{"formula": "monoclinic Pb7S5Se2", "sg": "C2/m", "case": "+3% (001) biaxial strain", "xc": "r²SCAN", "strain energy [meV atom⁻¹]": 13.73, "avg. in-plane stress (+ = tension) [GPa]": 2.591}
{"formula": "RbGeBi", "sg": "P63mc", "case": "+3.6% shear strain between [1-100] and [0001]", "xc": "PET-OMAD-S (machine-learned potential)", "strain energy [meV atom⁻¹]": 1.512, "shear stress [GPa]": 0.354}
{"formula": "β-Ta2N", "case": "ε_[1-100] = -2.4%, uniaxial", "xc": "HSE06", "remark": "doubtful", "strain energy [meV atom⁻¹]": 9.447}
{"formula": "orthorhombic RhCu2Al4", "sg": "Cmmm", "case": "-2% (001) biaxial strain", "xc": "PBEsol", "remark": "doubtful", "strain energy [meV atom⁻¹]": 10.21}
{"formula": "In3AlAs2Sb2", "sg": "P-4m2", "case": "+3.6% uniaxial strain along [100]", "xc": "PBEsol", "strain energy [meV atom⁻¹]": 6.922, "uniaxial stress (tension positive) [GPa]": 2.225}
{"formula": "tetragonal Hg3SeTe2", "sg": "I-4m2", "case": "+1.2% shear, axes [100] and [001]", "xc": "LDA", "strain energy [meV atom⁻¹]": 0.287, "shear stress [GPa]": 0.244}
{"formula": "ZnSiO3 ilmenite", "case": "+1% (10-10) biaxial strain", "xc": "PBEsol", "strain energy [meV atom⁻¹]": 1.748, "avg. in-plane stress (+ = tension) [GPa]": 3.288}
{"formula": "tetragonal NbW8", "sg": "I4/mmm", "case": "ε_biax = +3% in the (001) plane, all other strains zero", "xc": "GFN1-xTB (tight binding)", "strain energy [meV atom⁻¹]": 55.93, "avg. in-plane stress (+ = tension) [GPa]": 16.08}
{"formula": "tetragonal Sn8GePb7", "sg": "P-4", "case": "ε_biax = -2.4% in the (110) plane, all other strains zero", "xc": "PET-MAD-S 1.6 (machine-learned potential)", "strain energy [meV atom⁻¹]": 12.47, "avg. in-plane stress (+ = tension) [GPa]": -2.338}
{"formula": "trigonal ordered PtS1.6Se0.4", "sg": "P-3m1", "case": "ε_[1-100] = +2%, uniaxial", "xc": "rev-vdW-DF2", "strain energy [meV atom⁻¹]": 3.405, "uniaxial stress (tension positive) [GPa]": 2.992}
{"formula": "trigonal Sn2WMoS8", "sg": "P3m1", "case": "ε_[1-100] = -1%, uniaxial", "xc": "MACE-MPA-0+D3(BJ) (machine-learned potential)", "strain energy [meV atom⁻¹]": 0.979, "uniaxial stress (tension positive) [GPa]": -1.580}
{"formula": "Cs3RhF6", "sg": "C2/m", "case": "-1% uniaxial strain along [010]", "xc": "r²SCAN", "strain energy [meV atom⁻¹]": 0.229, "uniaxial stress (tension positive) [GPa]": -0.242}
{"formula": "orthorhombic ordered Si0.5Ge0.375Sn0.125", "sg": "Pmm2", "case": "+1.5% (010) biaxial strain", "xc": "PBEsol", "strain energy [meV atom⁻¹]": 5.123, "avg. in-plane stress (+ = tension) [GPa]": 2.427}
{"formula": "monoclinic KAuPSe3", "sg": "C2/m", "case": "ε_[100] = +1.2%, uniaxial", "xc": "MACE-MPA-0 (machine-learned potential)", "strain energy [meV atom⁻¹]": 0.230, "uniaxial stress (tension positive) [GPa]": 0.210}
{"formula": "monoclinic Ag7Al3", "sg": "C2/m", "case": "+2.25% shear, axes [001] and [010]", "xc": "SevenNet-l3i5 (machine-learned potential)", "strain energy [meV atom⁻¹]": 0.469, "shear stress [GPa]": 0.387}
{"formula": "SrTa4O11", "sg": "P6322", "case": "+2% uniaxial strain along [1-100], other dimensions held", "xc": "PBEsol", "strain energy [meV atom⁻¹]": 2.485, "uniaxial stress (tension positive) [GPa]": 3.542}
{"formula": "monoclinic TlCu3Se2", "sg": "C2/m", "case": "ε_biax = +3% in the (001) plane, all other strains zero", "xc": "PBEsol", "strain energy [meV atom⁻¹]": 10.85, "avg. in-plane stress (+ = tension) [GPa]": 2.770}
{"formula": "tetragonal LaVO4", "sg": "I4_1/amd", "case": "+0.75% (001) biaxial strain", "xc": "CHGNet 0.3.0 (machine-learned potential)", "strain energy [meV atom⁻¹]": 0.605, "avg. in-plane stress (+ = tension) [GPa]": 0.829}
{"formula": "tetragonal ordered PbSe0.5S0.5", "sg": "P4/mmm", "case": "+3% shear, axes [001] and [110]", "xc": "PET-OMAD-S (machine-learned potential)", "strain energy [meV atom⁻¹]": 0.866, "shear stress [GPa]": 0.343}
{"formula": "In5Sn2", "sg": "C2/m", "case": "+1% uniaxial strain along [100]", "xc": "r²SCAN", "strain energy [meV atom⁻¹]": 0.353, "uniaxial stress (tension positive) [GPa]": 0.505}
{"formula": "monoclinic ZrNi3Ge2Si2", "sg": "Pm", "case": "+1.8% shear, axes [010] and [100]", "xc": "SevenNet-l3i5 (machine-learned potential)", "strain energy [meV atom⁻¹]": 0.689, "shear stress [GPa]": 0.834}
{"formula": "cubic CrFe3Te4", "sg": "P-43m", "case": "ε_biax = -3% in the (001) plane, all other strains zero", "xc": "PBEsol", "strain energy [meV atom⁻¹]": 5.576, "avg. in-plane stress (+ = tension) [GPa]": -1.716}
{"formula": "4H hexagonal Ag", "case": "uniaxial [0001] strain of -3%, laterally clamped", "xc": "PBEsol", "remark": "doubtful: the k-mesh, or the interpolation on it, may be too coarse", "strain energy [meV atom⁻¹]": 10.25, "uniaxial stress (tension positive) [GPa]": -6.446}
{"formula": "monoclinic C5H4F2OS2", "sg": "C2/c", "case": "ε_biax = +1.5% in the (100) plane, all other strains zero", "xc": "rVV10", "strain energy [meV atom⁻¹]": 0.573, "avg. in-plane stress (+ = tension) [GPa]": 0.467}
{"formula": "tetragonal Sr2Pd4As3", "sg": "I-4m2", "case": "+1% (001) biaxial strain", "xc": "PET-OMat-S (machine-learned potential)", "strain energy [meV atom⁻¹]": 1.328, "avg. in-plane stress (+ = tension) [GPa]": 1.003}
{"formula": "B11 TiAg", "sg": "P4/nmm", "case": "ε_[110] = +1.6%, uniaxial", "xc": "PET-OMAD-S (machine-learned potential)", "strain energy [meV atom⁻¹]": 0.272, "uniaxial stress (tension positive) [GPa]": 0.326}
{"formula": "WN", "sg": "P63mc", "case": "+0.8% biaxial strain in the (0001) plane", "xc": "PET-OMAD-S (machine-learned potential)", "strain energy [meV atom⁻¹]": 2.129, "avg. in-plane stress (+ = tension) [GPa]": 4.149}
{"formula": "HgZn4S2Se3", "sg": "R3m", "case": "-2.4% biaxial strain in the (10-10) plane", "xc": "SevenNet-l3i5 (machine-learned potential)", "strain energy [meV atom⁻¹]": 7.813, "avg. in-plane stress (+ = tension) [GPa]": -2.248}
{"formula": "infinite-layer SrCuO2", "sg": "P4/mmm", "case": "-3.6% biaxial strain in the (100) plane", "xc": "MACE-MPA-0 (machine-learned potential)", "strain energy [meV atom⁻¹]": 24.02, "avg. in-plane stress (+ = tension) [GPa]": -8.560}
{"formula": "ZrAl3-type Pd3In", "sg": "I4/mmm", "case": "+1% (001) biaxial strain", "xc": "r²SCAN", "strain energy [meV atom⁻¹]": 1.071, "avg. in-plane stress (+ = tension) [GPa]": 1.065}
{"formula": "monoclinic Pd8Sn3", "sg": "C2/m", "case": "uniaxial [100] strain of +4.5%, laterally clamped", "xc": "PBEsol", "strain energy [meV atom⁻¹]": 20.77, "uniaxial stress (tension positive) [GPa]": 8.562}
{"formula": "tetragonal Co3Al4", "sg": "I4/mmm", "case": "+0.75% (001) biaxial strain", "xc": "rVV10", "strain energy [meV atom⁻¹]": 0.830, "avg. in-plane stress (+ = tension) [GPa]": 1.357}